r2SCAN meta-GGA gives Fe2AlB2 MAB phase (remark: metallic, and in good metals electrons carry most of the heat) a κ_e at 300 K (Wiedemann–Franz, PBEsol) of 23 W m-1 K-1, a K/G of 1.48, a longitudinal wave speed c_L of 8.65 km/s, a shear sound velocity of 5.16 km/s, a v_m of 5.71 km/s, a θ_D of 816 K and a minimum lattice contribution to the thermal conductivity of 2.4 W m-1 K-1.